Computed values

monoclinic HfO2 (P21/c), Zr on Hf's site next to interstitial N, charge 0, spin 1/2, about C1 symmetry, nucleus: Hf with 7 O at 2.09 to 2.29 Å and 1 N at 2.18 Å, 2.18 Å from the atom with the most spin by PBEsol on HSE06 geometries (remark: this charge is never the stable one; the isotropic part lacks core polarization) => ¹⁷⁷Hf isotropic hyperfine parameter a_iso -8.51 MHz, ¹⁷⁷Hf anisotropic hyperfine parameter b (A∥ = a + 2b) 0.83 MHz